At the HSE06 level, the $\mathrm{F_{i}}$-$\mathrm{Ge_{Si}}$ complex in quartz (SiO$_2$) (P3$_2$21) (charge 0, spin 1/2, about C1 symmetry, nucleus: O with 2 Si at 1.60 to 1.63 Å, 2.45 Å from the atom with the most spin) (remark: HSE06, which gave the structure, may spread the hole too far) shows a principal ¹⁷O hyperfine value (smallest in size) of 8.02 MHz, a principal ¹⁷O hyperfine value (middle in size) of 8.06 MHz, a principal ¹⁷O hyperfine value (largest in size) of -16.0 MHz and a core-polarization part of the isotropic ¹⁷O hyperfine coupling of 6.41 MHz.
According to LAK ΔSCF on r2SCAN geometries, an O atom (neighbours Ga at 1.83 Å (which has 4 O), Ga at 1.92 Å (4 O), In at 2.28 Å (4 O); 2.8 Å from the defect) at an O vacancy (charge 0; the missing O was bonded to 2 In and 2 Ga; nearest metals In at 1.6 Å, Ga at 2.0 Å, Ga at 2.4 Å, In at 2.6 Å and Zn at 2.9 Å) in glassy InGaZnO$_4$ (remark: not checked against measurements; a learned potential made the glass) has a core-level O 1s binding-energy shift (relative to its element's mean in the defect-free film) of -0.74 eV.
According to ωB97X-D3(BJ), gaseous WI3⁺ (triplet, cation of: tungsten triiodide) (remark: a ground state's spin is unsure) has a harmonic wavenumber (mode 1 of 6 in ascending order) of 26 cm-1, a harmonic wavenumber (mode 2 of 6 in ascending order) of 28 cm-1, a harmonic wavenumber (mode 3 of 6 in ascending order) of 53 cm-1, a harmonic wavenumber (mode 4 of 6 in ascending order) of 213 cm-1, a harmonic wavenumber (mode 5 of 6 in ascending order) of 266 cm-1 and a harmonic wavenumber (mode 6 of 6 in ascending order) of 283 cm-1.
At the LAK + Boltzmann transport with a constant relaxation time level, A15 Mo3Al (Pm-3n) (r2SCAN structure) (remark: the same calculation in r2SCAN missed its lab check on Hall coefficients for a constant mean free path; the mean Hall coefficient's sign depends on the scattering that is assumed) shows an ordinary weak-field Hall coefficient at 295 K (negative if electron-like) of -0.346 ×10⁻¹⁰ m³/C.